Crystal	Case	Functional	Remark	Result
bare Ru(0001)	(cyclopentadienyl)tris(dimethylamido)hafnium adsorbed on a full inhibitor layer of C6H6 (bound by C6H6 → C6H6*; 2.5 per nm²), 1.57 nm² cell	r2SCAN+rVV10	not checked against measurements	molecular adsorption energy (negative if bound) -0.83 eV
Ir(111), with a quarter layer of O in fcc hollows (2×2)	C atom (bonded to H and 2 C, and to O of the surface) of intact adsorbed aniline, coverage 0.98 per nm²	r2SCAN ΔSCF on r2SCAN+rVV10 geometries	its lab check passed, but had no case like this; a bond of the surface opens	core-level C 1s binding energy (from the Fermi level, calibrated to one measured line) 285.64 eV
Br⁻ formation from gaseous TiBr4 by electron-induced ion-pair dissociation, leaving TiBr3⁺	-	r2SCAN-D4//ωB97X-D3(BJ)	not checked against measurements	thermochemical threshold energy at 0 K 8.57 eV
first intermediate in the aqueous cleavage of the Ta-O bond of TaO(OH)2-OTaO(OH)2 (a cluster model of Ta2O5) by NH2OH (by its O)	3 further explicit waters, etchant at 1 mol/L, a path on which the metal first binds the new group; at this point: with the bond whole and a new group other than water on the metal	B3LYP-D4/C-PCM	-	Ta-O distance (bond to the leaving group) 1.924 Å
α-quartz SiO2(0001) with 9.7 geminal silanols per nm²	etch step (*O)SiF3 + H2O(g) → *OH + SiF3(OH)(g) (H2O breaking the last Si-O back bond; once the site has reacted with 1 HF), 1.44 nm² cell	HSE06-D3(BJ)//r2SCAN+rVV10	not checked against measurements	adsorption energy before reaction (negative if bound) -0.42 eV; reaction energy (from the separated reactants to the separated products) 0.13 eV; reaction energy (from the separated reactants to the separated products, at the best site found) 0.09 eV; reaction energy (from the separated reactants to the adsorbed products, before desorption) -0.38 eV; desorption energy of the gaseous product 0.51 eV
gaseous GeCl2(NSi2H6)	name: dichloro(disilylamido)germanium	ωB97M-V//ωB97X-D3(BJ)	not checked against measurements	adiabatic electron affinity 3.63 eV
fluorinated (-111) surface of monoclinic HfO2 with 18.3 F atoms per nm²	ligand transfer F* + Sn(acac)2 → acac* + SnF(acac), which hands acac to a top Hf atom (originally bonded to 5 F and 3 O), 1.31 nm² surface cell	rev-vdW-DF2//r2SCAN+rVV10	not checked against measurements; the starting site has a lower form; the surface is metastable, as it has a lower form	adsorption energy before reaction (negative if bound) -0.64 eV; reaction energy (from the separated reactants to the separated products) -0.59 eV; reaction energy (from the separated reactants to the adsorbed products, before desorption) -1.89 eV; desorption energy of the gaseous product 1.30 eV
amorphous In-Ga-Zn oxide (In:Ga:Zn = 4:2:3)	Ga atom (bonded to 4 O; 3.08 Å from the defect) at interstitial H (charge +1; as a hydroxyl; nearest metals Zn at 2.3 Å, Zn at 2.4 Å, In at 2.7 Å, In at 2.8 Å and Ga at 2.9 Å)	r²SCAN	such values missed their lab check; a learned potential made the glass; the structure isn't a minimum in HSE06; includes a lasting rearrangement of the glass; the sign means little, as η is near 1	quadrupole coupling C_Q of ⁷¹Ga -19.6 MHz; field-gradient asymmetry η 0.98
H-doped Σ9 (221)[1-10] symmetric tilt grain boundary of fcc Cu	area per solute atom of 0.77 nm²	PBEsol	only its sign in r2SCAN was checked against measurements	Rice-Wang change in the work of separation per solute atom (negative if embrittling) (solute at its most stable site on either fracture surface) -0.53 eV
amorphous multicomponent oxide with In, Ga and Zn cations in a mole ratio of 5:1:6	O atom (bonded to 2 In and 2 Zn at 1.94 to 2.23 Å), defect-free quenched configuration #4	HSE06 on r2SCAN geometries	such values missed their lab check; a learned potential made the glass	quadrupole coupling C_Q of ¹⁷O 1.65 MHz
zinc-blende CdTe	Sn incorporated on the Te sublattice (SnTe), μ_i = μ_i(pure element) for every species	HSE06	not checked against measurements	formation energy with Fermi level at valence band top (charge -2) 5.64 eV
PF3 adsorbed on Mo(110)	surface cell area 1.12 nm²	rev-vdW-DF2	-	mean adsorption energy per adsorbate (negative if bound) (0.9 per nm²) -1.54 eV; mean adsorption energy per adsorbate (negative if bound) (1.8 per nm²) -1.55 eV; mean adsorption energy per adsorbate (negative if bound) (2.7 per nm²) -1.55 eV; mean adsorption energy per adsorbate (negative if bound) (3.6 per nm²) -1.57 eV; mean adsorption energy per adsorbate (negative if bound) (4.5 per nm²) -1.56 eV; mean adsorption energy per adsorbate (negative if bound) (5.3 per nm²) -1.45 eV
5-layer stack of BN in Ab Bc Cb Ba Ac stacking	bottom-up stacking notation, uppercase anions	optB86b-vdW	not checked against measurements	mean electrostatic potential at layer 2's atoms minus layer 1's (from the bottom) 161.1 mV; mean electrostatic potential at layer 3's atoms minus layer 2's (from the bottom) 8.0 mV; mean electrostatic potential at layer 4's atoms minus layer 3's (from the bottom) 141.6 mV; mean electrostatic potential at layer 5's atoms minus layer 4's (from the bottom) 117.9 mV
O-site vacancy in 5:1 Ga:Zn amorphous oxide (cation atomic ratio)	174-atom model no. 1	DD-PBE0	a learned potential made the glass; not checked against measurements; corrected for the glass's own relaxation; a lower path may be missing	long-range migration barrier from the deepest site (charge +2) 2.01 eV
monoclinic (P21/c) HfO2 with Fe on 18.8% of the cation sites and compensating vacancies on 4.69% of the O sites	stress-free, one quasi-random Hf26Fe6O61 cell	r2SCAN+rVV10	an electronic state is unsure	density 9.148 g/cm³; effective polar phonon frequency 337 cm-1
amorphous Ga-Zn mixed oxide with a molar Ga-to-Zn ratio of 2:1	O atom (bonded to 2 Ga and 1 Zn; 2.97 Å from the defect) at an O vacancy holding one H (charge +1; as H on metal; the missing O was bonded to 3 Ga; nearest metals Ga at 1.8 Å, Ga at 2.0 Å, Ga at 2.3 Å, Zn at 3.2 Å and Ga at 3.3 Å)	LAK on r2SCAN geometries	such values missed their lab check; a learned potential made the glass	quadrupole coupling C_Q of ¹⁷O 5.52 MHz
La-doped wurtzite Zn0.67Mg0.33O with La on 12.5% of cation sites and charge-compensating vacancies on 6.25% of cation sites	zero stress, one Zn23Mg16La6O48 special quasirandom structure (SQS)	LDA	not checked against measurements	lattice constant a 3.290 Å; lattice constant c 5.082 Å
Ge dangling bond with two Ge back bonds and one O back bond near the Ge(001)/HfO2 interface after H addition	0.3 Å inside the Ge from interface 2, where its bottom (001) surface meets HfO2	HISS	one site in one model; shallow levels aren't counted; a lower structure may be missing	stable charge across the gap of Ge 0.00 e
aqueous conversion of [Cu(C4H13N3)(H2O)]⁺ (roughly tetrahedral, singlet, ligand bound by 3 amine N) to [Cu(C4H13N3)(H2O)2]⁺ (seesaw, singlet, ligand bound by 2 amine N)	balanced by liquid water; ligand, in any protonation state: diethylenetriamine	PBE0-D3(BJ)/SMD//B3LYP-D4 with no outer waters	not checked against measurements	standard Gibbs energy change at 25 °C 14.8 kJ/mol
amorphous InGaZnO4	O atom (bonded to 3 In and 1 Ga; 2.28 Å from the defect) at an O vacancy (charge +2; the missing O was bonded to 3 In and 1 Ga; nearest metals Ga at 2.1 Å, In at 2.3 Å, In at 2.4 Å, In at 2.5 Å and Zn at 3.1 Å)	LAK on r2SCAN geometries	such values missed their lab check; a learned potential made the glass; includes a lasting rearrangement of the glass	quadrupole coupling C_Q of ¹⁷O 3.05 MHz
Ruddlesden-Popper phase Ca3Hf2O7	stress-free, space group Cmc21	PBEsol	not checked against measurements	lowest zone-center optical phonon (24-atom cell, no LO-TO splitting) 77 cm-1; highest zone-center optical phonon (24-atom cell, no LO-TO splitting) 772 cm-1
CHCHCHCHCCH(ads) → CHCHCH(ads) + CHCCH(ads) on PtSi(011) with Si termination, axes b < a < c	-	harmonic transition-state theory on rev-vdW-DF2	this method missed its lab check on barriers	log10 of the forward rate constant in s⁻¹ (200 °C) -1.7; log10 of the forward rate constant in s⁻¹ (300 °C) 0.9; log10 of the forward rate constant in s⁻¹ (400 °C) 2.8; log10 of the backward rate constant in s⁻¹ (300 °C, per site at unit coverages) 1.1
gaseous TiF2(NMe2)⁻	triplet, anion of: (dimethylamido)difluorotitanium	PBE0-D3(BJ)//ωB97X-D3(BJ)	a ground state's spin is unsure	electronic energy of the singlet relative to the triplet 0.22 eV
acid-mediated hydrolysis of the silicon–fluorine bond by aqueous H3O⁺ on a halogen-etched silicon surface modeled as a SiH(SiH3)2–F cluster	3 additional explicit H₂O, etchant at 1 mol L⁻¹, alternative pathway (direct, no adduct) rather than the lowest found	ωB97M-V/C-PCM//B3LYP-D4	this method missed its lab check; rough, as a constrained structure stands in for a saddle; probably too high, as the hydronium must stay beside the bond	Gibbs energy barrier at 25 °C (largest rise from the reactants or any minimum reached first) 103.2 kJ/mol